Computed values

Compound; Case; Theory; Remark; lg(k_rev/s⁻¹), T = 400 °C
bare TiN(100) slab; "reaction [CHO2]* + MoCl5 → Cl* + [CHO2]MoCl4* at a full inhibitor layer of HCOOH (bound by HCOOH → CHO2* + ½ H2; 5.6 per nm²), 1.78 nm² cell, gas at 10 Pa"; transition-state theory on optB88-vdW//r2SCAN+rVV10; "not checked against measurements; each molecule is taken to wait as the bound ion; from a constrained structure, not a true saddle; its electronic state is in doubt; with estimated vibrations"; 5.1